{"compound": "amorphous Si3N4 with 4.3 NH2 and 4.3 NH per 100 Å² of surface", "system": "reaction N-H* + Hf(NMe2)4 → N-Hf(NMe2)3* + HNMe2 (Hf(NMe2)4 = tetrakis(dimethylamido)hafnium) at a full inhibitor layer of pivalic acid (bound by tBuCOOH + NH2* → C5H9O2* + NH3; 3.4 per nm²), 1.16 nm² supercell, gas pressure 10 Pa", "method": "transition-state theory on ωB97M-V//r2SCAN+rVV10", "remark": "not checked against measurements; from a constrained structure, not a true saddle; its edge-sharing tetrahedra may be unusually reactive; one patch of a glass that a learned potential made; the final products' energy is unknown; the slab has a lower form; with estimated vibrations", "log10 of the net turnover frequency in s⁻¹ at 150 °C, neglecting competing reactions": -104.8, "log10 of the net turnover frequency in s⁻¹ at 250 °C, neglecting competing reactions": -86.1, "log10 of the net turnover frequency in s⁻¹ at 350 °C, neglecting competing reactions": -73.3}
{"compound": "W(110) (clean surface)", "system": "reaction [C4H7O]* + Hf(NEtMe)4 → NEtMe* + [C4H7O]Hf(NEtMe)3* (Hf(NEtMe)4 = tetrakis(ethylmethylamido)hafnium) at a full inhibitor layer of butanal (bound by butanal → C4H7O* + ½ H2; 4.0 per nm²), less one molecule per cell,, 1.48 nm² supercell, gas pressure 10 Pa", "method": "transition-state theory on rev-vdW-DF2//r2SCAN+rVV10", "remark": "not checked against measurements; from a constrained structure, not a true saddle; the product can fall back, so it assumes a further step that takes 1 s; with estimated vibrations", "log10 of the net turnover frequency in s⁻¹ at 150 °C, neglecting competing reactions": -25.0, "log10 of the net turnover frequency in s⁻¹ at 250 °C, neglecting competing reactions": -21.6, "log10 of the net turnover frequency in s⁻¹ at 350 °C, neglecting competing reactions": -20.3}
{"compound": "Cu(111) (clean surface)", "system": "reaction RuCp2 → C10H9Ru* + H* (by C-H scission; RuCp2 = bis(cyclopentadienyl)ruthenium) at a full inhibitor layer of ethanol (bound by EtOH → C2H5O* + ½ H2; 4.7 per nm²), less one molecule per cell,, 1.48 nm² supercell, gas pressure 10 Pa", "method": "transition-state theory on optB88-vdW//r2SCAN+rVV10", "remark": "not checked against measurements; an unconfirmed saddle; assumes that the H is carried off; the inhibitors move aside, over an unknown barrier; with estimated vibrations", "log10 of the net turnover frequency in s⁻¹ at 150 °C, neglecting competing reactions": -12.2, "log10 of the net turnover frequency in s⁻¹ at 250 °C, neglecting competing reactions": -9.8, "log10 of the net turnover frequency in s⁻¹ at 350 °C, neglecting competing reactions": -8.2}
{"compound": "a-SiO2 (4.1 OH/nm²)", "system": "reaction [C4H12NSi]* + Mo(C6H6)2 → [C4H12NSi]Mo(C6H6)* + C6H6 at a full inhibitor layer of bis(dimethylamino)dimethylsilane (bound by SiMe2(NMe2)2 + H* → SiC4H12N* + C2H7N; 2.1 per nm²), 1.45 nm² supercell, gas pressure 10 Pa", "method": "transition-state theory on ωB97M-V//r2SCAN+rVV10", "remark": "not checked against measurements; a structure isn't fully relaxed; from a constrained structure, not a true saddle; one patch of a glass that a learned potential made; the slab has a lower form; with estimated vibrations", "log10 of the net turnover frequency in s⁻¹ at 150 °C, neglecting competing reactions": -18.8, "log10 of the net turnover frequency in s⁻¹ at 250 °C, neglecting competing reactions": -14.6, "log10 of the net turnover frequency in s⁻¹ at 350 °C, neglecting competing reactions": -11.8}
{"compound": "bare Ru(0001)", "system": "reaction SiMe2(tBu)(NMe2) → SiMe2(tBu)* + NMe2* (SiMe2(tBu)(NMe2) = (tert-butyl)(dimethylamino)dimethylsilane), 1.01 nm² cell, gas at 10 Pa", "method": "transition-state theory on rev-vdW-DF2//r2SCAN+rVV10", "remark": "this method missed its lab check on sticking probabilities; a lower path may exist; crowded by its periodic images; with estimated vibrations", "log10 of the net turnover frequency in s⁻¹ at 150 °C, neglecting competing reactions": -5.7, "log10 of the net turnover frequency in s⁻¹ at 250 °C, neglecting competing reactions": -5.2, "log10 of the net turnover frequency in s⁻¹ at 350 °C, neglecting competing reactions": -4.9, "log10 of the net turnover frequency in s⁻¹ at 450 °C, neglecting competing reactions": -4.6}
{"compound": "amorphous HfO2 with 6.7 OH per nm²", "system": "reaction O-H* + Hf(NMe2)4 → O-Hf(NMe2)3* + HNMe2 (Hf(NMe2)4 = tetrakis(dimethylamido)hafnium) at a full inhibitor layer of trimethoxy(propyl)silane (bound by Si(nPr)(OMe)3 + H* → SiC5H13O2* + CH4O; 2.5 per nm²), 1.19 nm² cell, gas at 10 Pa", "method": "transition-state theory on HSE06-D3(BJ)//r2SCAN+rVV10", "remark": "not checked against measurements; an unconfirmed saddle; one patch of a glass that a learned potential made; with estimated vibrations", "log10 of the net turnover frequency in s⁻¹ at 150 °C, neglecting competing reactions": -30.5, "log10 of the net turnover frequency in s⁻¹ at 250 °C, neglecting competing reactions": -25.7, "log10 of the net turnover frequency in s⁻¹ at 350 °C, neglecting competing reactions": -22.4}
{"compound": "amorphous Al2O3 with 7.2 OH per nm²", "system": "reaction [C2H3O2]* + WCl5 → Cl* + [C2H3O2]WCl4* at a full inhibitor layer of acetic acid (bound by AcOH + OH* → C2H3O2* + H2O; 5.4 per nm²), less one molecule per cell,, 1.11 nm² cell, gas at 10 Pa", "method": "transition-state theory on optB88-vdW//r2SCAN+rVV10", "remark": "not checked against measurements; from a constrained structure, not a true saddle; one patch of a glass that a learned potential made; the product can fall back, so it assumes a further step that takes 1 s; the reference layer relaxed to a lower form; the slab has a lower form; with estimated vibrations", "log10 of the net turnover frequency in s⁻¹ at 250 °C, neglecting competing reactions": -11.3, "log10 of the net turnover frequency in s⁻¹ at 400 °C, neglecting competing reactions": -11.4, "log10 of the net turnover frequency in s⁻¹ at 550 °C, neglecting competing reactions": -11.9}
{"compound": "Mo(110) (clean surface)", "system": "reaction SiH3(NiPr2) → SiH3* + NiPr2* (SiH3(NiPr2) = (diisopropylamino)silane) at a full inhibitor layer of aniline (bound by aniline → C6H6N* + ½ H2; 2.6 per nm²), 1.54 nm² supercell, gas pressure 10 Pa", "method": "transition-state theory on rev-vdW-DF2//r2SCAN+rVV10", "remark": "not checked against measurements; from a constrained structure, not a true saddle; the final products' energy is unknown; the inhibitors move aside, over an unknown barrier; with estimated vibrations", "log10 of the net turnover frequency in s⁻¹ at 150 °C, neglecting competing reactions": -52.1, "log10 of the net turnover frequency in s⁻¹ at 250 °C, neglecting competing reactions": -42.5, "log10 of the net turnover frequency in s⁻¹ at 350 °C, neglecting competing reactions": -35.9}